DFT results

At the PBEsol level, trigonal GePbSi (space group No. 156) shows a calculated E_gap of 0.00 eV.